Computed values

* Rh2ZnO5 (#31): DFT-r2SCAN (remark: the magnetic order is undecided) net moment 0.0 μB/atom